Crystal & Symmetry & Case & Method & Remark & Result \\
\hline
intermetallic FePd$_{4}$CoPt$_{3}$ & Cm & - & EAM (force field) & - & volume per atom 14.0 Å^3/atom \\
scandium silver telluride Sc$_{6}$AgTe$_{2}$ & P$\bar{6}$2m & (10$\bar{1}$0) facet, film thickness 13.5 Å & HSE06 & - & computed VBM–CBM gap 0.00 eV \\
zirconium titanium vanadium nitride Zr$_{2}$Ti$_{2}$VN$_{5}$ & R$\bar{3}$m & tin atom occupying a zirconium lattice site, sublattice concentration 1/8 & r2SCAN+SOC & doubtful: the cells may differ in a second way, such as a distortion that only some of them made, so their differences needn't come from the stated change & DOS within ~0.4 eV of E$_{F}$ 0.431 states/eV per atom \\
intermetallic MoAl & P4/nmm & - & GGA-PBEsol & - & volume per atom 15.1 Å^3/atom \\
hexagonal YGaO$_{3}$ & P6$_{3}$cm & - & GW (G0W0 from r2SCAN) & - & computed largest energy gap near the Fermi level 5.042 eV; computed E$_{LUMO}$ − E$_{HOMO}$ 5.042 eV \\
francium copper chloride FrCuCl$_{3}$ & C2/c & neutral francium vacancy, pure-element reservoirs, 30-atom supercell & N12 & doubtful & defect formation enthalpy ΔH$_{f}$ 4.30 eV \\
Mn & P63/mmc & neutral Mn interstitial, 36-atom cell & N12 & - & DOS within ~0.4 eV of E$_{F}$ 1.351 states/eV per atom \\
intermetallic ScV$_{2}$Ga$_{4}$ & I4/mmm & (101) facet, film thickness 12.0 Å & HSE06 & doubtful: it includes the strain energy of another functional's geometry & surface formation energy 1.70 J m-2 \\